Computed values

1. hexagonal close-packed Al, substitutional niobium, 5.56% Nb: DFT-HSE06 (remark: doubtful: the k-mesh, or the interpolation on it, may be too coarse) density of states within about 0.4 eV of the Fermi energy 0.315 states/eV per atom
2. Nb5Ge2Sb [Fmmm]: rev-vdW-DF2 density of states within about 0.4 eV of the Fermi energy 0.590 states/eV per atom